First-principles data

When monoclinic SrAl2O4 (strontium monoaluminate) (C2, no. 5) is calculated with LDA (remark: doubtful: it includes the strain energy of another functional's geometry), the formation energy per atom is -3.32 eV/atom. When SrAl2O4 (P21) is measured, the formation enthalpy is -2340.5 kJ/mol (298 K).
We ran r2SCAN+SOC on monoclinic Pt5Ta (C2/m, no. 12) (remark: doubtful: it includes the strain energy of another functional's geometry) and found that its formation energy per atom is -0.54 eV/atom.
When a sheet of TaPtSe2Te2 (Pm) (1 layer) is calculated with PET-OMat-S (machine-learned potential) (remark: doubtful: it includes the strain energy of another functional's geometry), the formation energy per atom is -0.45 eV/atom.
We ran r2SCAN on rhombohedral PdBa2Ge (R3m, no. 160) and found that its formation energy per atom is -0.67 eV/atom.
We ran WC on tetragonal Ti2Ge (I4/mcm, no. 140) (remark: doubtful: it includes the strain energy of another functional's geometry) and found that its formation energy per atom is -0.62 eV/atom.
We ran PET-OMat-S (machine-learned potential) on monoclinic TiTaSi3C5 (Cm, no. 8) and found that its formation energy per atom is -0.06 eV/atom.
We ran SevenNet-0 (machine-learned potential) on Mg2Sc2Pt3 (R-3m) and found that its formation energy per atom is -1.04 eV/atom.
When MgLaGa2Al (I-4m2) is calculated with r2SCAN+SOC (remark: doubtful: it includes the strain energy of another functional's geometry), the formation energy per atom is -0.56 eV/atom.
When tetragonal VPO5 (oxovanadium(V) phosphate) (P4/nmm, no. 129) is calculated with PBEsol, the formation energy per atom is -2.33 eV/atom. As measured, VPO5 (phase not stated) has a formation enthalpy of -1658.5 kJ/mol (298 K).
We ran SevenNet-0+D3(BJ) (machine-learned potential) on Cs2Pt3S4 (Fmmm) and found that its formation energy per atom is -0.76 eV/atom.
We ran GAM on hexagonal Ni3Ru5 (P-6m2, no. 187) (remark: doubtful: it includes the strain energy of another functional's geometry) and found that its formation energy per atom is 0.14 eV/atom.
When tetragonal Ga2CoIr2FeHf2 (P-4m2, no. 115) is calculated with r2SCAN (remark: doubtful: it includes the strain energy of another functional's geometry), the formation energy per atom is -0.66 eV/atom.
When orthorhombic Al5As4Sb (Imm2, no. 44) is calculated with PBEsol, the formation energy per atom is -0.35 eV/atom.
When tetragonal Sn3RuLa (I4mm, no. 107) is calculated with r2SCAN+SOC, the formation energy per atom is -0.52 eV/atom.
When tetragonal AlZnFe2 (I-4m2, no. 119) is calculated with vdW-DF2 (remark: doubtful: it includes the strain energy of another functional's geometry), the formation energy per atom is -0.10 eV/atom.
When monoclinic HgBa2O3 (C2/c, no. 15) is calculated with vdW-DF2 (remark: doubtful: it includes the strain energy of another functional's geometry), the formation energy per atom is -2.04 eV/atom.
When orthorhombic NiRhMg2Sb2 (Ibam, no. 72) is calculated with r2SCAN, the formation energy per atom is -0.46 eV/atom.
We ran HSE06 on Ca4Ga2N (I41/amd) (remark: doubtful: it includes the strain energy of another functional's geometry) and found that its formation energy per atom is -0.58 eV/atom.
When tetragonal MoCoCaSrO6 (I-4, no. 82) is calculated with r2SCAN+rVV10 (remark: doubtful: it includes the strain energy of another functional's geometry), the formation energy per atom is -2.59 eV/atom.
When HfTi2N3 (C2/m) is calculated with r2SCAN, the formation energy per atom is -1.97 eV/atom.
When CaTi2Ir3 (P4/mmm) is calculated with PBEsol, the formation energy per atom is -0.71 eV/atom.
We ran HSE06 on V2Pd3Au3 (Fmmm) (remark: doubtful: it includes the strain energy of another functional's geometry) and found that its formation energy per atom is -0.40 eV/atom.
When tetragonal In2GaZr5 (I4/mcm, no. 140) is calculated with PBEsol, the formation energy per atom is -0.43 eV/atom.
When SrIrZn2 (R-3m) is calculated with PBEsol, the formation energy per atom is -0.23 eV/atom.
When SrRuO3 (Imma) is calculated with PBEsol, the formation energy per atom is -1.87 eV/atom.
When monoclinic AgBa4Ge (C2/c, no. 15) is calculated with r2SCAN+SOC (remark: doubtful: it includes the strain energy of another functional's geometry), the formation energy per atom is -0.34 eV/atom.
We ran r2SCAN on Hf5ZrVSb2 (Amm2) and found that its formation energy per atom is -0.38 eV/atom.
We ran r2SCAN+D4 on hexagonal BiCuYb (P6_3mc, no. 186) and found that its formation energy per atom is -0.55 eV/atom.
When Ra4Mg4Sb3PH4 (P3m1) is calculated with SOGGA, the formation energy per atom is -0.67 eV/atom.
When trigonal MnS2O6F2 (manganese(II) fluorosulfate) (P-3, no. 147) is calculated with r2SCAN+rVV10, the formation energy per atom is -1.80 eV/atom.
We ran PBEsol on monoclinic Be5MnTe6 (Cm, no. 8) and found that its formation energy per atom is -0.26 eV/atom.
When triclinic Cu2ZnSiSe4 (copper zinc silicon selenide) (P1, no. 1) is calculated with rMS-RPBEl (remark: doubtful: it includes the strain energy of another functional's geometry), the formation energy per atom is -0.30 eV/atom.